crystal	symmetry	theory	remark	ΔE_mix vs. Fm3̄m Ca and Fm3̄m La [meV/atom]
CaLa	P4/mmm	r²SCAN+D4	doubtful: the cell and its end members may not have kept one structure	130.3